DFT results

GaHf2Sb3 [P-4m2]; r²SCAN; density of states within about 0.4 eV of the Fermi level: 0.351 states/eV per atom